DFT results

When anti-bixbyite Mg$_3$P$_2$ (temperature: 1000, phases: crystal) is calculated with r2SCAN+rVV10, the volume of the crystal at 1000 K, by ab initio dynamics is 22.33 Å³ per atom.